DFT results

We ran HSE06 on r2SCAN geometries on an In atom (bonded to 5 O; 3.52 Å from the defect) at interstitial H (charge -1; as H on metal; nearest metals Zn at 1.6 Å, Zn at 2.6 Å, Ga at 2.7 Å, Zn at 3.1 Å and In at 3.1 Å) in low-density a-InGaZnO4 model with ρ = 5.24 g·cm⁻³ (remark: such values missed their lab check, which had only other elements; a learned potential made the glass; usually not the lowest form at this charge) and found that its quadrupole coupling C_Q of ¹¹⁵In is 221 MHz.
We ran rev-vdW-DF2//r2SCAN+rVV10 on tricarbonyl(trimethylenemethane)ruthenium adsorbed on a full inhibitor layer of acetic acid (bound by AcOH + OH* → C2H3O2* + H2O; 3.4 per nm²), less one molecule per cell, on amorphous SiO2 with 4.1 OH per 100 Å² of surface (simulation cell cross-section 1.45 nm²) (remark: not checked against measurements; one patch of a glass that a learned potential made; the slab has a lower form) and found that its molecular adsorption energy (negative if bound) is -0.53 eV.
We ran DD-PBE0 on HSE06 geometries on N at an interstitial site in baddeleyite-type HfO2 (0 charge state, S = 1/2, symmetry close to C1) and found that its net spin on all the Hf atoms is -0.01 electrons, its net spin on all the N atoms is 0.70 electrons and its net spin on all the O atoms is 0.30 electrons.
We ran scalar-relativistic LDA on an isolated pair of neutral Te and Cs atoms (lowest electronic state found, classical scattering by the repulsive part of the potential, by centre-of-mass energy) (remark: not checked against measurements) and found that its momentum-transfer cross section (at 100 eV) is 6.39 Å², its momentum-transfer cross section (at 300 eV) is 3.95 Å², its momentum-transfer cross section (at 1000 eV) is 2.17 Å² and its momentum-transfer cross section (at 3000 eV) is 1.14 Å².